Relaxed structures from a DFT study of Mg on Hf's site in HfZrO4 (Pc); polar orthorhombic phase, Hf and Zr in alternate (001) planes

They can include metastable forms, forms that only their symmetry keeps from distorting, and reference structures, such as a clean host or a free molecule. Many lattices were held, and may come from another functional. Learned potentials proposed many of the starting structures, and made any amorphous part.

A supercell with the defect (15 Hf, 1 Mg, 64 O and 16 Zr atoms, charge -2), relaxed in r2SCAN:
96
Lattice="10.5309 0 -0.0159 -0.0154 5.0511 10.1562 5.2654 -10.1022 -0.008" pbc="T T T"
Hf 5.439 -8.933 0
Hf 8.074 -6.219 -0.005
Hf 5.441 -3.886 -0.002
Hf 10.721 -3.875 -0.009
Hf 2.823 -1.178 -0.003
Hf 8.082 -1.166 0.008
O 11.963 -5.249 1.22
O 4.047 -4.874 1.24
O 4.059 0.192 1.249
O 6.689 -5.235 1.258
O 9.328 -4.857 1.255
O 1.435 -0.187 1.258
O 6.693 -0.176 1.265
O 9.343 0.173 1.26
O 5.948 -7.938 1.809
O 11.199 -7.934 1.788
O 8.569 -7.207 1.811
O 13.841 -7.229 1.751
O 5.933 -2.893 1.825
O 11.219 -2.88 1.789
O 3.31 -2.164 1.825
O 8.568 -2.166 1.83
Zr 10.385 -6.221 2.538
Zr 7.725 -3.876 2.538
Zr 5.098 -1.181 2.536
Zr 10.374 -1.196 2.531
Zr 2.466 1.191 2.532
Zr 5.053 -6.241 2.579
Zr 13.016 -3.91 2.56
Zr 7.725 1.232 2.598
O 11.672 -5.145 3.727
O 6.488 -5.262 3.817
O 9.084 -4.87 3.809
O 3.897 -4.811 3.797
O 1.212 -0.18 3.813
O 6.481 -0.218 3.818
O 3.857 0.202 3.804
O 9.106 0.16 3.813
O 12.401 -7.918 4.328
O 15.065 -7.283 4.299
O 9.793 -7.226 4.37
O 7.159 -2.88 4.372
O 12.436 -2.837 4.365
O 4.547 -2.166 4.387
O 9.796 -2.202 4.36
O 1.916 2.176 4.378
Hf 8.051 -6.222 5.064
Hf 5.388 -3.913 5.062
Hf 10.71 -3.903 5.058
Hf 2.807 -1.16 5.074
Hf 8.058 -1.191 5.067
Hf 5.47 1.199 5.064
Hf 10.674 1.19 5.051
Mg 13.361 -6.295 5.158
O 11.906 -5.253 6.305
O 6.659 -5.246 6.331
O 9.283 -4.846 6.321
O 6.679 -0.192 6.33
O 11.943 -0.196 6.322
O 4.04 0.2 6.33
O 9.313 0.184 6.33
O 14.581 -4.84 6.354
O 5.943 -2.884 6.896
O 11.206 -2.888 6.886
O 3.303 -2.16 6.895
O 8.569 -2.162 6.9
O 5.927 2.143 6.918
O 0.682 2.165 6.887
O 3.31 2.901 6.901
O 8.593 2.87 7.002
Zr 12.994 -3.918 7.545
Zr 10.383 -6.214 7.571
Zr 15.592 -6.233 7.589
Zr 7.713 -3.876 7.604
Zr 5.095 -1.181 7.596
Zr 10.367 -1.186 7.6
Zr 2.464 1.186 7.597
Zr 7.736 1.196 7.617
O 11.759 -5.255 8.879
O 6.482 -5.239 8.89
O 9.125 -4.86 8.876
O 14.372 -4.853 8.894
O 6.477 -0.201 8.896
O 11.749 -0.184 8.866
O 3.85 0.195 8.88
O 9.119 0.193 8.893
O 7.174 -2.866 9.449
O 12.426 -2.864 9.409
O 4.543 -2.189 9.431
O 9.8 -2.185 9.442
O 1.911 2.188 9.437
O 7.176 2.174 9.483
O 4.547 2.867 9.454
O 9.818 2.88 9.486
Hf 10.712 -3.878 10.134
Hf 13.329 -1.181 10.111

A supercell with the defect (15 Hf, 1 Mg, 64 O and 16 Zr atoms, charge -2), relaxed in HSE06:
96
Lattice="10.5309 0 -0.0159 -0.0154 5.0511 10.1562 5.2654 -10.1022 -0.008" pbc="T T T"
Hf 5.44 -8.928 0.009
Hf 10.729 -8.922 -0.01
Hf 8.073 -6.225 0.004
Hf 5.44 -3.879 0.007
Hf 10.722 -3.87 0.002
Hf 2.824 -1.183 0.005
Hf 8.083 -1.17 0.019
O 11.979 -5.233 1.226
O 4.062 -4.887 1.248
O 6.705 -5.22 1.264
O 9.342 -4.869 1.261
O 1.451 -0.173 1.263
O 6.708 -0.161 1.273
O 4.074 0.179 1.255
O 9.36 0.157 1.264
O 13.853 -7.245 1.743
O 5.961 -7.921 1.793
O 11.211 -7.914 1.778
O 8.581 -7.225 1.797
O 5.944 -2.876 1.813
O 11.231 -2.861 1.775
O 3.323 -2.18 1.81
O 8.58 -2.182 1.818
Zr 10.378 -6.221 2.549
Zr 7.721 -3.872 2.549
Zr 5.095 -1.182 2.547
Zr 10.369 -1.2 2.54
Zr 2.462 1.193 2.541
Zr 5.052 -6.245 2.588
Zr 13.016 -3.905 2.57
Zr 7.72 1.238 2.61
O 11.646 -5.12 3.72
O 6.47 -5.252 3.821
O 9.063 -4.885 3.81
O 3.883 -4.825 3.801
O 1.194 -0.169 3.814
O 6.463 -0.205 3.823
O 9.087 0.147 3.815
O 3.837 0.187 3.805
O 12.389 -7.911 4.315
O 15.062 -7.304 4.278
O 9.785 -2.213 4.345
O 7.174 -7.917 4.353
O 9.785 -7.236 4.354
O 7.149 -2.87 4.356
O 12.428 -2.825 4.35
O 4.536 -2.179 4.37
Hf 8.048 -6.228 5.073
Hf 5.382 -3.911 5.071
Hf 10.709 -3.895 5.07
Hf 2.806 -1.166 5.085
Hf 8.054 -1.196 5.077
Hf 5.469 1.206 5.076
Hf 10.675 1.19 5.06
Mg 13.365 -6.303 5.171
O 6.671 -5.234 6.337
O 11.912 -5.236 6.316
O 9.293 -4.857 6.326
O 6.693 -0.177 6.34
O 11.957 -0.184 6.329
O 4.053 0.187 6.338
O 9.326 0.17 6.335
O 14.596 -4.846 6.371
O 5.956 -2.866 6.883
O 11.219 -2.868 6.874
O 3.316 -2.175 6.883
O 8.581 -2.178 6.886
O 0.697 2.181 6.872
O 5.942 2.163 6.906
O 3.324 2.884 6.887
O 8.612 2.85 6.995
Zr 10.38 -6.212 7.579
Zr 15.594 -6.237 7.601
Zr 7.71 -3.873 7.612
Zr 12.993 -3.916 7.556
Zr 5.092 -1.183 7.607
Zr 10.363 -1.188 7.61
Zr 2.461 1.188 7.606
Zr 7.734 1.202 7.63
O 6.469 -5.225 8.892
O 11.745 -5.243 8.884
O 9.11 -4.871 8.877
O 14.358 -4.866 8.899
O 6.46 -0.188 8.9
O 11.734 -0.172 8.868
O 3.833 0.182 8.883
O 9.103 0.18 8.896
O 7.167 -2.854 9.431
O 12.42 -2.854 9.397
O 4.535 -2.199 9.417
O 9.793 -2.195 9.427
O 1.903 2.201 9.42
O 4.54 2.857 9.437
O 7.168 2.186 9.47
O 9.812 2.869 9.473
Hf 13.329 -1.185 10.122

A supercell with the defect (15 Hf, 1 Mg, 64 O and 16 Zr atoms, charge -2), relaxed in PBEsol:
96
Lattice="10.5309 0 -0.0159 -0.0154 5.0511 10.1562 5.2654 -10.1022 -0.008" pbc="T T T"
Hf 5.44 -8.932 0
Hf 8.075 -6.22 -0.005
Hf 5.441 -3.885 -0.003
Hf 10.722 -3.874 -0.009
Hf 2.823 -1.179 -0.003
Hf 8.083 -1.167 0.007
O 11.962 -5.248 1.227
O 4.045 -4.874 1.246
O 6.688 -5.235 1.265
O 9.327 -4.858 1.262
O 1.434 -0.187 1.266
O 6.693 -0.174 1.273
O 4.058 0.191 1.257
O 9.342 0.173 1.268
O 13.845 -7.233 1.747
O 5.953 -7.933 1.804
O 11.203 -7.929 1.783
O 8.574 -7.212 1.808
O 5.938 -2.889 1.822
O 11.223 -2.877 1.787
O 3.314 -2.169 1.822
O 8.573 -2.17 1.827
Zr 10.382 -6.22 2.536
Zr 7.723 -3.877 2.537
Zr 5.095 -1.18 2.536
Zr 10.372 -1.194 2.529
Zr 2.463 1.189 2.532
Zr 5.052 -6.239 2.573
Zr 13.012 -3.911 2.559
Zr 7.723 1.229 2.594
O 11.668 -5.146 3.73
O 6.487 -5.263 3.819
O 9.082 -4.869 3.812
O 3.897 -4.81 3.798
O 1.21 -0.181 3.816
O 6.479 -0.221 3.821
O 3.855 0.201 3.808
O 9.104 0.159 3.815
O 12.4 -7.925 4.32
O 15.068 -7.284 4.286
O 9.794 -7.225 4.362
O 7.159 -2.883 4.366
O 12.436 -2.84 4.36
O 4.547 -2.165 4.381
O 9.796 -2.2 4.354
O 1.918 2.172 4.372
Hf 10.675 1.19 5.05
Hf 8.052 -6.223 5.064
Hf 5.389 -3.914 5.06
Hf 10.708 -3.901 5.058
Hf 2.807 -1.161 5.074
Hf 8.058 -1.192 5.066
Hf 5.47 1.197 5.062
Mg 13.359 -6.295 5.156
O 6.659 -5.245 6.338
O 11.902 -5.249 6.316
O 9.282 -4.847 6.329
O 6.677 -0.192 6.338
O 11.942 -0.195 6.33
O 4.038 0.199 6.338
O 9.311 0.184 6.336
O 14.583 -4.837 6.365
O 5.948 -2.879 6.893
O 11.211 -2.881 6.882
O 3.307 -2.163 6.893
O 8.574 -2.165 6.896
O 5.933 2.149 6.912
O 0.687 2.171 6.882
O 3.315 2.897 6.898
O 8.599 2.864 7.008
Zr 12.991 -3.917 7.546
Zr 10.379 -6.213 7.572
Zr 15.59 -6.231 7.592
Zr 7.71 -3.876 7.603
Zr 5.092 -1.18 7.596
Zr 10.364 -1.183 7.599
Zr 2.461 1.185 7.596
Zr 7.731 1.192 7.618
O 11.757 -5.256 8.884
O 6.481 -5.239 8.895
O 9.122 -4.86 8.88
O 14.369 -4.852 8.899
O 6.474 -0.201 8.9
O 11.747 -0.184 8.869
O 3.847 0.196 8.883
O 9.117 0.193 8.897
O 7.175 -2.868 9.442
O 12.427 -2.866 9.403
O 4.543 -2.186 9.426
O 9.8 -2.183 9.435
O 1.911 2.186 9.431
O 4.547 2.869 9.448
O 7.176 2.171 9.478
O 9.82 2.884 9.485
Hf 10.712 -3.878 10.134
Hf 13.329 -1.181 10.109

A supercell with the defect (15 Hf, 1 Mg, 64 O and 16 Zr atoms, charge -2), relaxed in RPBE:
96
Lattice="10.5309 0 -0.0159 -0.0154 5.0511 10.1562 5.2654 -10.1022 -0.008" pbc="T T T"
Hf 8.083 -1.166 -0.004
O 11.946 -5.264 1.219
O 4.03 -4.861 1.237
O 4.04 0.205 1.245
O 6.67 -5.253 1.256
O 9.311 -4.845 1.251
O 1.417 -0.204 1.254
O 6.676 -0.19 1.261
O 9.322 0.188 1.258
O 5.936 -7.951 1.829
O 11.186 -7.946 1.807
O 8.56 -7.195 1.834
O 13.831 -7.218 1.767
O 5.923 -2.906 1.845
O 11.207 -2.897 1.813
O 3.298 -2.154 1.844
O 8.557 -2.155 1.849
Zr 10.387 -6.215 2.529
Zr 7.722 -3.882 2.525
Zr 13.015 -3.916 2.547
Zr 5.094 -1.177 2.523
Zr 10.37 -1.193 2.52
Zr 2.463 1.187 2.52
Zr 5.05 -6.238 2.57
Zr 7.721 1.225 2.583
O 11.707 -5.185 3.736
O 6.503 -5.276 3.806
O 9.105 -4.852 3.798
O 3.906 -4.798 3.785
O 1.224 -0.195 3.803
O 6.494 -0.236 3.806
O 3.871 0.218 3.794
O 9.12 0.176 3.803
O 15.078 -7.25 4.32
O 7.16 2.164 4.349
O 9.814 -7.204 4.386
O 7.18 -2.903 4.387
O 12.456 -2.862 4.379
O 9.818 -2.18 4.377
O 4.566 -2.145 4.402
O 1.935 2.155 4.394
Hf 10.716 -3.909 5.046
Hf 10.671 1.194 5.039
Mg 13.347 -6.278 5.133
Hf 8.055 -6.221 5.055
Hf 5.39 -3.913 5.052
Hf 2.806 -1.157 5.062
Hf 8.061 -1.191 5.057
Hf 5.474 1.196 5.052
O 6.644 -5.259 6.326
O 11.894 -5.269 6.303
O 9.269 -4.833 6.317
O 14.56 -4.833 6.339
O 6.662 -0.206 6.326
O 11.924 -0.209 6.317
O 4.022 0.213 6.325
O 9.294 0.2 6.326
O 5.931 -2.897 6.918
O 11.194 -2.901 6.904
O 3.291 -2.148 6.915
O 8.556 -2.149 6.92
O 5.915 2.131 6.936
O 0.668 2.154 6.907
O 3.297 2.913 6.922
O 8.574 2.885 7.02
Zr 12.989 -3.921 7.535
Zr 10.38 -6.211 7.561
Zr 15.586 -6.227 7.573
Zr 7.71 -3.881 7.593
Zr 5.09 -1.176 7.583
Zr 10.362 -1.182 7.586
Zr 2.458 1.182 7.584
Zr 7.732 1.194 7.606
O 6.493 -5.256 8.879
O 11.77 -5.272 8.87
O 9.135 -4.846 8.865
O 14.383 -4.837 8.882
O 6.489 -0.217 8.885
O 11.76 -0.201 8.856
O 3.861 0.211 8.869
O 9.131 0.208 8.883
O 12.445 -2.887 9.424
O 4.561 -2.168 9.444
O 7.194 -2.891 9.467
O 9.818 -2.164 9.454
O 1.929 2.164 9.452
O 7.195 2.15 9.5
O 4.566 2.888 9.47
O 9.837 2.902 9.5
Hf 5.424 -3.885 10.146
Hf 10.71 -3.88 10.124
Hf 8.059 -1.168 10.142
Hf 13.33 -1.18 10.099
Hf 5.425 1.162 10.144
Hf 10.705 1.174 10.136
Hf 2.806 3.873 10.141
